Q: What does hybrid DFT (HSE06) give for CoNi3Cu2Sn2 (space group Fmmm) (at 6 GPa)?
A: The computed bandgap energy is 0.00 eV.

Task: estimate the AM05 result for Ca$_2$Pt$_2$Ga (space group Immm).
Answer: computed bandgap energy 0.00 eV